DFT results

According to DFT-PBE, orthorhombic HfZr3Si8 (space group Amm2) has a density of states within about 0.4 eV of the Fermi level of 0.250 states/eV per atom. At the DFT-PBE level, trigonal Ta4WVC6 (space group P3m1) shows a density of states within about 0.4 eV of the Fermi level of 0.380 states/eV per atom. At the DFT-r2SCAN level, W2Mo2SeTe7 (space group Pm) shows a density of states within about 0.4 eV of the Fermi level of 0.244 states/eV per atom. At the DFT-PBE level, trigonal Hf2Zr3TaN6 (space group P3m1) ((0001)-plane biaxial strain: -3%) shows a density of states within about 0.4 eV of the Fermi level of 0.314 states/eV per atom, an energy relative to the unstrained cell of 40.32 meV/atom and a mean in-plane stress, positive in tension of -19.20 GPa. At the DFT-PBEsol level, HfZr2NbO8 (space group P-4m2) (-3% biaxial strain in the (110) plane, other dimensions held) (remark: doubtful) shows a density of states within about 0.4 eV of the Fermi level of 0.250 states/eV per atom. According to r2SCAN+D3(BJ), orthorhombic TaW3S8 (space group Pmm2) (at a pressure of 8 GPa) has a density of states within about 0.4 eV of the Fermi level of 0.200 states/eV per atom. According to DFT-PBE, monoclinic RuCo3Si8 (space group C2/m) (at a pressure of 10 GPa) has a density of states within about 0.4 eV of the Fermi level of 0.393 states/eV per atom. According to DFT-PBEsol, WRe3O12 (space group Pmm2) (remark: doubtful) has a density of states within about 0.4 eV of the Fermi level of 0.338 states/eV per atom.